First-principles data

Task: estimate the r²SCAN result for Ge2 La1 Pt5 (#71) (remark: metallic, and in good metals electrons carry most of the heat).
Answer: Pugh's ratio B/G 3.44, compressional wave velocity 4.06 km s⁻¹, shear sound velocity 1.86 km s⁻¹, average speed of sound 2.09 km s⁻¹, θD 239 K and κ_min 0.63 W m-1 K-1

Task: estimate the r²SCAN result for La3 O8 Rb4 Tl1 (#166).
Answer: electron effective mass m* 0.42 m₀